In2BiAs [P-4m2] by PBEsol+D3 (remark: without LO-TO splitting) => highest phonon wavenumber at q = 0 (without LO–TO splitting) 199 cm⁻¹
Al4Sb3Se [Cmmm], keeping the Sc4Sb3Se lattice by BEEF-vdW => density of states within about 0.2 eV of the Fermi energy 0.480 states/eV per atom